First-principles data

Compound	Symmetry	Case	Method	Heat-carrier mean free path (median) [nm]	Median speed of heat-carrying phonons [km/s]	Median phonon scattering time for heat-carrying modes [ps]
ScCr2VO6	R3	600 K	r2SCAN+U	23	4.2	4.6
Mg3Fe2O7	Cmc2_1	300 K	r2SCAN+U	24	3.9	5.5
UO2(OH)2	Cmce	at 300 K	r2SCAN+rVV10	31	2.6	10
Na2HfCl6 (sodium hexachlorohafnate)	R-3	300 K	r2SCAN+rVV10	7.8	1.5	5.8